{"compound": "ilmenite-type manganese metastannate", "space_group": "R-3", "method": "PBE", "largest on-site spin moment [μB]": 4.020}
{"compound": "Bi₂FeGaO₆", "space_group": "R3", "method": "PBEsol", "largest on-site spin moment [μB]": 3.924}